DFT results

TaVO₅ (I4mm) by RPBE (remark: doubtful: it includes the strain energy of another functional's geometry) → formation energy -2.29 eV/atom